Calculations on an ultrathin sheet of BiSbTe3 (in-plane εxx = εyy = +4.5%) with LDA yield an ionization potential of 5.58 eV.
With PBEsol+SOC, we obtain for a sheet of Sb4SeTe5 an ionization potential of 4.98 eV.